Pt2Te3Se in C2/m by r2SCAN+rVV10 → mean atomic volume 23.9 Å3/atom